According to DFT (PBEsol), barium aluminum tantalate in P4/mmm (remark: doubtful) has a static k value of 37.

According to DFT (PBEsol), the cesium potassium bromide CsKBr2 in Fm-3m has a formation enthalpy of -1.8 eV per atom.

At the DFT (PBEsol) level, the Hf-Cu-Sn compound Hf2CuSn in P4/mmm shows a formation enthalpy of -0.2 eV per atom.

At the HSE06 hybrid DFT level, the scandium zirconium nitride ScZrN in P-6m2 ((11-20)-plane biaxial strain: -0.75%) shows a DOS within ~0.2 eV of EF of 0.217 states/eV per atom, a ΔE vs. the undeformed cell of 1.600 meV per atom and a ⟨σ∥⟩ (tension positive) of -2.217 GPa.

At the PET-MAD-S 1.6 (machine-learned potential) level, Ba2SrAg in P4/mmm shows a formation enthalpy of -0.1 eV per atom.

According to r2SCAN meta-GGA, the barium scandium oxide Ba2ScO3 in Immm (+1.5% strain applied along the [001] axis) has a longest center-to-vertex distance in the Ba coordination polyhedron of 2.840 Å and an average lateral strain of -0.441 %.

According to DFT (PBEsol), GeSi2 in P-3m1 ((0001)-plane biaxial strain: -1.5%) has a ΔE vs. the undeformed cell of 6.296 meV per atom and a ⟨σ∥⟩ (tension positive) of -3.236 GPa.

At the HSE06 hybrid DFT level, D019 WCo3 in P63/mmc (+3% biaxial strain in the (10-10) plane, other dimensions held) shows a calculated E_gap of 0.0 eV.

At the rSCAN level, the vanadium tantalum niobium carbide V3Ta2NbC6 in P-3m1 shows a formation enthalpy of -0.6 eV per atom.

According to r2SCAN meta-GGA, the scandium indium nitride Sc3InN4 in Pmmm ((010)-plane biaxial strain: -1.2%) has a volume of 12 Å^3/atom.

According to LDA+U, the magnesium zinc indium selenide Mg2ZnIn2Se6 in P1 (remark: doubtful: it includes the strain energy of another functional's geometry) has an excess enthalpy over a mechanical mixture of R3 Zn3In2Se6 and R3 Mg3In2Se6 of 0.282 meV per atom.

According to vdW-DF-C09, Al2In2PSb3 in R3m has a DOS within ~0.2 eV of EF of 0.052 states/eV per atom.